Calculated properties

Si₂CN₄ (space group Aea2, orthorhombic) by PBE → calculated smallest valence-to-conduction band gap at the same k-point 4.368 eV
ordered GaAs₀.₅P₀.₅ (space group P3m1, trigonal) by rSCAN → CBM effective mass 0.20 m_0